DFT results

Q: What does GGA-PBE give for lead cadmium sulfide (Pb3CdS4) [R-3m] (biaxial ε∥ = +3%, (0001) plane)?
A: The CBM effective mass is 0.20 m₀.

Task: estimate the GGA-PBE result for ordered SrHf0.5Ti0.5O3 [I4/m] (remark: doubtful).
Answer: CBM effective mass 0.81 m₀